Tl₄TiS₄ (P2₁/m) was studied in a learned potential, on a structure that the potential relaxed and DFT didn't, where its equilibrium volume V0 from ML force field relaxation only (no DFT relaxation) equals 27.27 Å3/atom, its formation energy from a machine-learning potential on its own relaxed structure without DFT relaxation equals -0.695 eV/atom and its energy relative to competing phases from a machine-learning potential, on a geometry optimized with the potential but not with DFT equals 21 meV atom⁻¹.

Within a learned potential, on a structure that the potential relaxed and DFT didn't, Na₄Mo₃As₃H (P2₁/m) is found to have an equilibrium volume V0 from ML force field relaxation only (no DFT relaxation) of 18.99 Å3/atom, a formation energy from a machine-learning potential on its own relaxed structure without DFT relaxation of -0.300 eV/atom and an energy relative to competing phases from a machine-learning potential, on a geometry optimized with the potential but not with DFT of 65 meV atom⁻¹.

AuSe2 (P-3m1) was studied in a learned potential, on a structure that the potential relaxed and DFT didn't, where its equilibrium volume V0 from ML force field relaxation only (no DFT relaxation) equals 20.14 Å3/atom, its formation energy from a machine-learning potential on its own relaxed structure without DFT relaxation equals 0.075 eV/atom and its energy relative to competing phases from a machine-learning potential, on a geometry optimized with the potential but not with DFT equals 86 meV atom⁻¹.

Nb₃MoCN₃ (P6̄m2) was studied in a learned potential, on a structure that the potential relaxed and DFT didn't, where its equilibrium volume V0 from ML force field relaxation only (no DFT relaxation) equals 10.62 Å3/atom, its formation energy from a machine-learning potential on its own relaxed structure without DFT relaxation equals -0.896 eV/atom and its energy relative to competing phases from a machine-learning potential, on a geometry optimized with the potential but not with DFT equals 103 meV atom⁻¹.